Simulation summary

According to DFT-PBEsol, Ti substituting for Al at the Σ5 (310)[001] symmetric tilt grain boundary in IrAl with the CsCl structure (Γ = 1/0.85 atoms/nm²) (remark: not checked against measurements) has a Δ(2γ_int) per solute atom in the Rice-Wang model, solute in the as-cleaved position (negative = embrittling) of 0.56 eV.
According to r2SCAN+rVV10, the band of the O-H stretch of hydrogen-bonded OH2 bonded to Zr (3 modes per cell) on hydroxylated monoclinic ZrO2(-111), with 2.3 terminal OH, 2.3 bridging OH and 2.3 H2O per nm² (1.3 nm² cell) has a mean bond distance of the stretching bonds of 1.009 Å, a Cartesian harmonic force constant k coupling the two atoms along their bond of 30.4 eV/Å² and a hydrogen-bonding distance r(H···O) of 1.65 Å.
According to hybrid DFT (HSE06), Zr5AlSb3 (P63/mcm) (r2SCAN structure) has a mean Fermi velocity v_F of 3.83 ×10⁵ m/s.
At the ωB97M-V//r2SCAN+rVV10 level, tricarbonyl(trimethylenemethane)ruthenium adsorbed on a full inhibitor layer of (dimethylamino)trimethylsilane (bound by SiMe3(NMe2) + H* → SiC3H9* + C2H7N; 3.9 per nm²), less one molecule per cell, on amorphous Ta2O5 with 4.7 OH per nm² (1.27 nm² cell) (remark: not checked against measurements; one patch of a glass that a learned potential made; the slab has a lower form) shows a molecular E_ads, negative for exothermic adsorption of -0.52 eV.